At the DFT (r2SCAN) level, tetragonal AgCu₂Br₄ (silver copper bromide) (space group #111) shows a density of 4.874 g cm⁻³, an average nearest-neighbor distance of 2.453 Å, a unit-cell edge length a of 5.564 Å, a lattice constant c of 6.103 Å and an average nearest-neighbor distance around Br (CN = 3) of 2.498 Å.
According to DFT (PBEsol), orthorhombic Rh₂Cu₃Ni₃ intermetallic (space group #47) ((1,1) superlattice) has a density of 10.25 g cm⁻³, an average nearest-neighbor distance of 2.524 Å, a unit-cell edge length a of 3.599 Å, a lattice parameter b of 3.612 Å, a lattice constant c of 7.135 Å and an average nearest-neighbor distance around Ni (CN = 12) of 2.538 Å.